Computed values

Crystal; Space group; System; Functional; Remark; Workfunction [eV]
Ni5Fe2(110) surface; C2/c; 8.0 Å film; HSE12s; doubtful; 4.07
Bi2SnBa2(001) surface; Immm; 5.1 Å film; HISS; -; 1.89